Calculated properties

Q: What does GFN1-xTB (tight binding) give for AgCdC$_{12}$ in P6/mmm, no. 191?
A: The average volume per atom is 14.7 A^3/atom.

Q: What does optB88-vdW give for LuPbAsI$_{2}$ in P-6m2, no. 187?
A: The average volume per atom is 44.8 A^3/atom.

Task: estimate the r2SCAN meta-GGA result for TaRuIrCo in Pmmm (+1.6% uniaxial strain along [100]).
Answer: average volume per atom 13.9 A^3/atom

Q: What does DFT (PBEsol) give for Ga$_{6}$AlN$_{3}$As$_{4}$ in R3m, no. 160 (-1% isotropic strain within the (0001) plane)?
A: The average volume per atom is 17.3 A^3/atom.

Q: What does MACE-MPA-0 (machine-learned potential) give for ordered Mg$_{2}$Sn$_{0.5}$Si$_{0.5}$O$_{4}$ in P3m1, no. 156?
A: The average volume per atom is 11.8 A^3/atom.

Q: What does DFT (PBE) give for ordered Zr$_{0.5}$Ti$_{0.5}$Si$_{2}$ in F222, no. 22 (-2.4% uniaxial strain parallel to [100])?
A: The average volume per atom is 15.3 A^3/atom.

Q: What does r2SCAN+D3(BJ) give for Bi$_{3}$SbTe$_{6}$ in R3m, no. 160 (-1.5% isotropic strain within the (0001) plane)?
A: The average volume per atom is 33.9 A^3/atom.

Q: What does DFT (PBE) give for Ti2CN in P-3m1?
A: The average volume per atom is 9.9 A^3/atom.

Task: estimate the DFT (PBEsol) result for In$_{6}$P$_{5}$As in C222, no. 21 (+1% isotropic strain within the (001) plane).
Answer: average volume per atom 26.0 A^3/atom

Task: estimate the PET-OMat-S+D3(BJ) (machine-learned potential) result for GeSiO4 in Cmmm (+2% biaxial strain in the (001) plane).
Answer: average volume per atom 9.0 A^3/atom

Task: estimate the DFT (PBEsol) result for MnFePtNi9 in P4mm.
Answer: average volume per atom 11.0 A^3/atom

Q: What does DFT (PBEsol) give for half-Heusler TiCoSb (-1% isotropic strain within the (111) plane)?
A: The average volume per atom is 16.2 A^3/atom.